Simulation summary

We ran GGA-PBE on rhombohedral CaTiO3 (calcium titanate) (R-3) and found that its lowest zone-center optical phonon frequency (negative if imaginary) is 180.9 1/cm, its mean clamped-ion dielectric constant is 4.675, its n∞ (orientational average) is 2.162 and its extraordinary minus ordinary refractive index is -0.255. In experiments on CaTiO3 (perovskite, Pnma), the electronic permittivity is 6.3, the refractive index is 2.38 (at 589 nm, single value) and the size of the birefringence is 0.017 (at 589 nm).

When rock-salt silver bromide (Fm-3m) is calculated with GW (G₀W₀@PBE), the calculated minimum direct band gap is 3.901 eV. Experimentally, AgBr (phase not stated) has a smallest direct gap of 4.44 eV (4.2 K, exciton peak plus binding energy, optical absorption).

We ran r2SCAN+D3(BJ) on Janus SnSSe (P3m1) and found that its atomic volume is 24.6 Å³ per atom.

We ran PBE0 on tetragonal Mg3ZnO4 (P4/mmm) and found that its calculated minimum direct band gap is 5.715 eV.

When CaPbSe2 (P4/mmm) is calculated with GGA-PBE, the cell length a is 4.319 Å, the c-axis lattice parameter is 6.099 Å, the density is 5.914 g cm⁻³ and the mean nearest-neighbour distance is 3.049 Å.

When trigonal Al3P2As (P3m1) is calculated with PET-MAD-S 1.6 (machine-learned potential) (remark: without LO-TO splitting), the maximum zone-center phonon frequency (no LO-TO splitting) is 440 1/cm.

We ran GGA-PBE on monoclinic GaAl2N3 (Cm) (Cm atomic arrangement with 39% mixed pairs) and found that its density is 4.167 g cm⁻³, its mean nearest-neighbour distance is 1.911 Å, its cell length a is 11.57 Å, its unit-cell parameter b is 3.158 Å, its c-axis lattice parameter is 7.477 Å and its lattice parameter β (conventional cell) is 104.8 °.

We ran HSE06@PBE on Na2H8AsPO10 (Pm) (at 6 GPa) and found that its calculated minimum direct band gap is 6.825 eV.

We ran PW91 on tetragonal InLiO (P4/mmm) (at p = 7.5 GPa) and found that its N(E) within ~0.2 eV of EF is 0.142 states/eV per atom.

When trigonal CaMg2Sb2 (P-3m1) (+0.5% uniaxial strain parallel to [11-20]) is calculated with GGA-PBE, the lowest zone-center optical phonon frequency (negative if imaginary) is 74.56 1/cm, the mean clamped-ion dielectric constant is 10.69 and the n∞ (orientational average) is 3.269.

When rhombohedral Co3NiCu (R3m) (-1.6% uniaxial strain parallel to [0001]) is calculated with EAM (force field), the total energy per atom referenced to zero strain is 2.350 meV atom⁻¹ and the uniaxial stress (tension positive) is -4.239 GPa.

We ran GGA-PBE on PbZn3Se2Te2 (Cm) (+1.2% biaxial strain in the (010) plane) and found that its calculated band-gap energy is 0.86 eV.

We ran GGA-PBEsol on CdZnSnO4 (Imma) (-0.8% biaxial strain in the (010) plane) and found that its atomic volume is 12.7 Å³ per atom.

We ran RPBE on triclinic Ga3Al3AsP5 (P1) (+1.5% [100]/[001] shear strain) and found that its calculated minimum direct band gap is 1.652 eV.

When a sheet of Pt3CuSe4 is calculated with GFN1-xTB (tight binding), the N(E) within ~0.2 eV of EF is 0.337 states/eV per atom.

We ran r²SCAN on tetragonal K3Ta2NbO9 (P4/mmm) (+4.5% [100]/[001] shear strain) and found that its calculated band-gap energy is 1.97 eV.